Simulation summary

formula	space group	theory	energy of formation [eV/atom]
CuAl2-type Zr2Rh	-	r²SCAN+rVV10	-0.6
TaWTe4	Pm	vdW-DF-cx	-0.2
(NO2)H3F4	P1	rev-vdW-DF2	-1.2
Zr2B2Se	P6_3/mmc	r²SCAN+rVV10	-1.2